Simulation summary

r²SCAN gives the hydrogen-aluminum pair (H_i–Al_Mg) in Mg1 O1 (charge 0, atom: Al with 6 O at 1.79 to 2.02 Å, part of the defect) a net Bader charge on Al in the ground state of 2.50 e. r²SCAN on r²SCAN+rVV10 geometries gives a surface Al atom (bonded to 3 O, and to N of the adsorbate; 0.4 Å above the adsorbate-free surface's top heavy atom; one of 2 alike) beside the adsorbed product of the step Hf(NEtMe)4 → Hf(NEtMe)3* + NEtMe* on clean α-Al2O3(0001) slab (surface coverage 0.73 nm⁻²) (remark: the product may have lower forms) a net Bader charge of the aluminum atom in the ground state of 2.46 e and a final-state Bader charge of Al, including the core-hole charge of 2.91 e. r²SCAN predicts that a single interstitial Al atom in a-Si2N2O (defect charge 0, ensemble average over cells) (remark: a learned potential made the glass; charge or spin leaves the guest in some cells; the guest binds to a flaw of the glass in some cells) has a QTAIM charge of Al at the start of migration of 2.55 e, a net spin moment at the start of migration of 1 μB, a dNN(Al) in the initial state of migration of 1.74 angstrom and an E_strain of the glass (initial state of migration) of 9.02 eV. r²SCAN on r²SCAN+rVV10 geometries gives a surface Al atom (bonded to 6 Ru and 2 Al, and to Hf of the adsorbate; 0.3 Å below the adsorbate-free surface's top heavy atom) beside intact adsorbed HfCl4 on bare RuAl(110) (coverage 1.00 per nm²) (remark: at best metastable, as a reacted form is lower) a net Bader charge of the aluminum atom in the ground state of 1.62 e and a final-state Bader charge of Al, including the core-hole charge of 0.08 e. r²SCAN on r²SCAN+rVV10 geometries gives a surface Al atom (bonded to 6 Ni and 2 Al, and to F of the adsorbate; 0.2 Å above the adsorbate-free surface's top heavy atom; one of 2 alike) beside intact adsorbed TaF5 on bare NiAl (110) substrate (surface coverage 1.08 nm⁻²) a net Bader charge of the aluminum atom in the ground state of 1.87 e and a final-state Bader charge of Al, including the core-hole charge of 0.53 e. r²SCAN on r²SCAN+rVV10 geometries gives an Al atom (in AlCl2; bonded to 2 Cl, and to 3 Ir of the surface) of the adsorbed product of the step AlCl3 → AlCl2* + Cl* on adsorbate-free Ir(111) (surface coverage 0.98 nm⁻²) (remark: the product may have lower forms) a net Bader charge of the aluminum atom in the ground state of 2.20 e, a final-state Bader charge of Al, including the core-hole charge of 1.63 e and an extra electrons in the adsorbate's Bader volumes with the core hole relative to the ground state (overestimate of charge transfer) of 1.39. r²SCAN predicts that an Al atom (bonded to 5 O at 1.77 to 1.97 Å; 5.0 Å into the amorphous Al2O3 from the electrode's outer plane) in a stack of Mo(110)/amorphous Al2O3/Mo(110) with an excess of 6.2 O atoms nm⁻² (remark: one small model of the interface; the stack has a lower, rebuilt form) has a ground-state net Bader charge on the aluminum atom of 2.59 e and an on-site electron population difference, core-hole state minus ground state, in bands within ~1 eV of EF of 0.01. r²SCAN on r²SCAN+rVV10 geometries gives a surface Al atom (bonded to 3 N, and to Cl of the adsorbate; level with the adsorbate-free surface's top heavy atom; Al-N 1.84 to 1.94 Å, Al-adsorbate Cl 2.24 Å; one of 2 alike) beside intact adsorbed TiCl4 on bare AlN(10-10) (coverage 1.08 per nm²) (remark: partly dissociated, with a bond stretched by over 18%) a net Bader charge of the aluminum atom in the ground state of 2.40 e and a final-state Bader charge of Al, including the core-hole charge of 2.63 e. r²SCAN predicts that an extra Al atom in amorphous Ta2N (relaxed from the largest voids, mean over sites) (remark: a learned potential made the glass) has a Bader charge of Al at rest of 1.17 e, a Bader volume of Al at rest of 9.5 Å3, a magnetic moment of Al at its equilibrium site of 0.0 μB and a minimum interatomic distance to Al at its resting site of 1.99 angstrom. r²SCAN+rVV10 predicts that one Al atom on free-standing pristine monolayer 1H-WSe2 (where it lands) has a net atomic charge of Al from Bader analysis of 0.90 e and a shortest Al–Se interatomic distance of 2.69 angstrom. r²SCAN gives Al on Ge's site next to interstitial F in diamond-cubic Ge (Fd-3m) (at the measured lattice, charge 0, atom: Al with 1 F at 1.74 Å and 3 Ge at 2.41 to 2.42 Å, part of the defect) a net Bader charge on Al in the ground state of 2.01 e. r²SCAN on r²SCAN+rVV10 geometries gives a surface Al atom (bonded to 9 Al, and to Hf of the adsorbate; level with the adsorbate-free surface's top heavy atom; one of 3 alike) beside the adsorbed product of the step HfCl4 → HfCl3* + Cl* on bare Al(111) (coverage 0.91 per nm²) (remark: the product may have lower forms) a net Bader charge of the aluminum atom in the ground state of -0.09 e and a final-state Bader charge of Al, including the core-hole charge of -1.48 e. r²SCAN predicts that Al on C's site in Ti3SiC2 (P63/mmc) has a q_Bader(Al) of -0.24 e, a local magnetic moment on Al of 0.0 μB, a relaxation volume ΔV_rel of 14.2 Å3 and a d_min(Al-Ti) of 2.33 angstrom. r²SCAN gives a single interstitial Al atom in a-Si4O5N2 (charge +3 e, most stable site in each amorphous cell, cell-averaged) (remark: a learned potential made the glass) a net atomic charge of Al from Bader analysis of 2.53 e and a net spin moment of 0 μB. r²SCAN gives Al on Si's site next to interstitial O in β-Si3N4 (P63/m) (charge -1, atom: Al with 4 N at 1.84 to 1.95 Å and 1 O at 1.88 Å, part of the defect) a net Bader charge on Al in the ground state of 2.45 e. r²SCAN gives an Al atom (bonded to 5 O at 1.82 to 2.02 Å; 4.6 Å into the amorphous Al2O3 from the electrode's outer plane) in a stack of W(110)/amorphous Al2O3/W(110) with an excess of 6.2 O atoms nm⁻² (remark: one small model of the interface; the stack has a lower, rebuilt form) a ground-state net Bader charge on the aluminum atom of 2.60 e and an on-site electron population difference, core-hole state minus ground state, in bands within ~1 eV of EF of 0.07. r²SCAN gives an added Al atom (bonded to 1 O at 1.87 Å and 10 W at 2.69 to 3.19 Å; in the electrode's outer plane) at Al on W's site (in the electrode's outer plane) in a stack of monoclinic HfO2(010) sandwiched between W(110) electrodes with 5.6 additional O atoms/nm² (remark: one small model of the interface) a ground-state net Bader charge on the aluminum atom of 1.59 e. r²SCAN predicts that an extra Al atom in amorphous Ta50N32O18 (relaxed from the largest voids, mean over sites) (remark: a learned potential made the glass) has a Bader charge of Al at rest of 2.37 e, a Bader volume of Al at rest of 4.4 Å3, a magnetic moment of Al at its equilibrium site of 0.0 μB and a minimum interatomic distance to Al at its resting site of 1.80 angstrom. r²SCAN predicts that Al substituted at the Ta position in non-crystalline TaC (mean value over the sites sampled) (remark: a learned potential made the glass) has a net atomic charge of Al from Bader analysis of 2.06 e, a QTAIM atomic volume of Al of 6.2 Å3, a magnetic moment of Al of 0.0 μB and a shortest interatomic distance from Al of 2.09 angstrom. r²SCAN gives Al on Ti's site next to a vacancy of O in anatase TiO2 (I41/amd) (charge +1, atom: Al with 5 O at 1.77 to 1.86 Å, part of the defect) (remark: HSE06 may give another structure) a net Bader charge on Al in the ground state of 2.50 e. r²SCAN on r²SCAN+rVV10 geometries gives an Al atom (in C3H7AlO; bonded to O, and to 2 O of the surface) of the adsorbed product of the step O-AlMe(OiPr)* + H → O-Al(OiPr)* + CH4 (earlier: AlMe2(OiPr) monomer binds at O-H and loses Me as CH4) on OH-terminated α-cristobalite SiO2(101) bearing 4.9 single Si–OH groups per square nanometer (surface coverage 0.61 nm⁻²) (remark: the product may have lower forms) a net Bader charge of the aluminum atom in the ground state of 1.75 e, a final-state Bader charge of Al, including the core-hole charge of 2.22 e, a site-resolved Al spin moment in the electronic ground state of 0.24 μB, a local spin moment of Al in the presence of the core hole of 0.35 μB and an extra electrons in the adsorbate's Bader volumes with the core hole relative to the ground state (overestimate of charge transfer) of 0.33. r²SCAN predicts that a single interstitial Al atom in a-LaAlO3 (defect charge +3, ensemble average over cells) (remark: a learned potential made the glass) has a QTAIM charge of Al at the start of migration of 2.56 e, a net spin moment at the start of migration of 0 μB, a dNN(Al) in the initial state of migration of 1.72 angstrom and an E_strain of the glass (initial state of migration) of 7.14 eV. r²SCAN predicts that the silicon-aluminum pair (Si_Hf–Al_Hf) in monoclinic HfO2 (charge -1, atom: Al with 6 O at 1.85 to 2.01 Å, part of the defect) has a net Bader charge on Al in the ground state of 2.52 e. r²SCAN predicts that an aluminum interstitial in C1 Mo2 (Pbcn, No. 60) has a q_Bader(Al) of 1.63 e, a local magnetic moment on Al of 0.0 μB, a relaxation volume ΔV_rel of 14.3 Å3, a d_min(Al-C) of 2.26 angstrom and a d_min(Al-Mo) of 2.37 angstrom. r²SCAN gives aluminum diffusion via vacancies in C1 N1 Ti2 (I4_1/amd, No. 141) (alloy with ordered site occupancy, diffusing atom at a Ti lattice site, forming a pair with a missing Ti atom) a Bader charge on Al in the most stable configuration of 2.51 e, a magnetic moment of Al in the lowest-energy state of 0.0 μB, a defect relaxation volume in the ground state of -3.2 Å3, a shortest Al-N distance in the lowest-energy state of 1.99 angstrom and a shortest Al-C distance in the lowest-energy state of 2.13 angstrom. r²SCAN gives Al on Cu's site in amorphous Cu50Ta50 (mean over sites) (remark: a learned potential made the glass) a net atomic charge of Al from Bader analysis of 0.99 e, a QTAIM atomic volume of Al of 9.1 Å3, a magnetic moment of Al of 0.0 μB and a shortest interatomic distance from Al of 2.38 angstrom. r²SCAN predicts that an extra Al atom in amorphous TiO2 (charge +3, mean over cells) (remark: a learned potential made the glass) has a Bader charge of aluminum (Al) at the saddle point of the diffusion hop of 2.58 e, a transition-state total magnetic moment for migration of 0 μB, a distance from Al to its nearest atom at the transition state of migration of 1.73 angstrom and an E_strain of the glass (transition state of migration) of 5.41 eV. r²SCAN predicts that an aluminum atom occupying a carbon lattice site in C1 Ta1 (Fm-3m, No. 225) has a q_Bader(Al) of 0.51 e, a local magnetic moment on Al of 0.0 μB, a relaxation volume ΔV_rel of 11.9 Å3 and a d_min(Al-Ta) of 2.43 angstrom. r²SCAN gives a single Al interstitial in densified amorphous SiO2 (defect charge +1, ensemble average over cells) (remark: the glass is a bond-switching model) a QTAIM charge of Al at the start of migration of 2.50 e, a net spin moment at the start of migration of 0 μB, a dNN(Al) in the initial state of migration of 1.70 angstrom and an E_strain of the glass (initial state of migration) of 8.78 eV. r²SCAN gives an Al atom (bonded to 8 Ti at 2.65 to 2.92 Å; in the electrode's outer plane) in a stack of amorphous HfO2 between Ti3AlC(001) electrodes (remark: one small model of the interface; the stack's own moments are left out) a ground-state net Bader charge on the aluminum atom of -1.15 e. r²SCAN predicts that a single interstitial Al atom in a-SnO2 (charge +3 e, most stable site in each amorphous cell, cell-averaged) (remark: a learned potential made the glass) has a net atomic charge of Al from Bader analysis of 2.59 e and a net spin moment of 0 μB. r²SCAN gives a single interstitial Al atom in a-Ga2O3 (defect charge +1, ensemble average over cells) (remark: a learned potential made the glass; charge or spin leaves the guest in some cells) a QTAIM charge of Al at the start of migration of 2.58 e, a net spin moment at the start of migration of 0 μB, a dNN(Al) in the initial state of migration of 1.77 angstrom and an E_strain of the glass (initial state of migration) of 7.38 eV.